{"compound": "Sb adatom on a freestanding 1T-phase ZrS2 monolayer", "method": "r2SCAN+rVV10 + spin-orbit coupling", "remark": "such values missed their lab check", "(2+/+) charge transition level above the VBM [eV]": 0.61, "(2+/+) charge transition level below the CBM [eV]": 0.89, "(+2/+1) transition level referenced to vacuum [eV]": -6.15, "(+/0) charge transition level above the VBM [eV]": 1.18, "(+/0) charge transition level below the CBM [eV]": 0.32, "(+1/0) transition level referenced to vacuum [eV]": -5.58}
{"compound": "zinc-blende ZnTe", "system": "Sc_Zn center", "method": "DD-RSH-CAM", "remark": "spin-orbit coupling matters here, and is left out; less sure for a partly filled d or f shell; this method missed its lab check", "(+/0) charge transition level above the VBM [eV]": 1.98, "(+/0) charge transition level below the CBM [eV]": 0.83, "(0/−) charge transition level above the VBM [eV]": 2.54, "(0/−) charge transition level below the CBM [eV]": 0.27}
{"compound": "rhombohedral barium metatitanate", "system": "Rh_Ti center", "method": "r2SCAN with HSE06 band edges", "remark": "less sure for a partly filled d or f shell; the host's gap is unsure", "(2+/+) charge transition level above the VBM [eV]": 1.03, "(2+/+) charge transition level below the CBM [eV]": 2.92, "(−/2−) charge transition level above the VBM [eV]": 3.40, "(−/2−) charge transition level below the CBM [eV]": 0.56}
{"compound": "ordered Mg0.75Cd0.25Te", "space_group": "P-43m", "system": "Re_Mg center, chemically ordered alloy", "method": "G₀W₀@r2SCAN + r2SCAN+rVV10 relaxation energies", "remark": "spin-orbit coupling matters here, and is left out; less sure for a partly filled d or f shell; the host's gap may be too narrow; not converged with the cell's size; not checked against measurements", "(2+/+) charge transition level above the VBM [eV]": 0.92}